PBEsol0 gives the point defect O_i^{0} in rutile germanium dioxide (P42/mnm) (supercell size: 48 atoms) a calculated widest gap near the Fermi level of 4.494 eV and a calculated gap between filled and empty levels of 4.494 eV. When undoped GeO2 (rutile, P42/mnm) is measured, the band gap is 4.68 eV.

DFT (PBEsol) gives a neutral F vacancy (next to 1 Mn and 2 Ni) in MnNiF4 (Cmmm) (24-atom cell, from the pure elements) a defect formation energy of 4.3 eV.

DFT (PBEsol) gives the point defect Va_Li^{0} in LiGdSe2 (R-3m) (supercell size: 28 atoms) a mean outward shift of the defect site's first shell of neighbours of 0.056 Å and a largest shift of a host atom of 0.062 Å.

DFT (PBE) gives V2Te3 (R-3) a calculated band gap of 0.0 eV.

DFT (PBEsol) gives calcite-type lutetium borate a calculated widest gap near the Fermi level of 4.957 eV and a calculated gap between filled and empty levels of 4.957 eV.

r2SCAN meta-GGA predicts that the (11-20) surface plane of SiC3 (R3m) (thickness t = 4.2 Å) has an electron affinity of 4.1 eV.

r2SCAN meta-GGA gives W3Zr2Si4 (C2/m) a volume of 16 Å³ per atom.

PBE+D3(BJ) gives the (11-20) surface plane of ordered AlAs0.25Sb0.75 (R3m) (thickness t = 10.7 Å) an ionization potential of 4.9 eV.

PBE+D3(BJ) gives an ultrathin sheet of NbSe2Br2 (P-1) (number of layers: 1) (remark: doubtful) a hole mass (harmonic mean over directions) of 3.223 m_e.

r²SCAN+rVV10 predicts that the point defect O_N (site 4 of 4) in Ge2HfN4 (Cc) (1/16 substitution) (remark: doubtful: it includes the strain energy of another functional's geometry) has a substitution energy of -1.0 eV.

r2SCAN meta-GGA predicts that N substituting for C (site 3 of 3) in Hf8C5 (R-3m) (1 in 10) has a substitution energy of -1.9 eV.

DFT (PBE) gives the (110) surface plane of Ru3Ni (Cmc21) (thickness t = 13.5 Å) a density of states within about 0.2 eV of the Fermi level of 1.328 states/eV per atom.